Within DFT-r2SCAN, dissolved Ta in Nb4N3 [I4/mmm] (chemical-potential range limited by precipitation of the pure elements or by vacancies forming spontaneously, without other compounds as competing phases) (remark: this method missed its lab check) is found to have an equilibrium activation energy for diffusion by the Nb vacancy mechanism, relative to its most stable site (Nb-rich limit) of 5.15 eV and a Q (V_Nb mechanism, equilibrium, N-rich, from the most stable site) of 3.52 eV.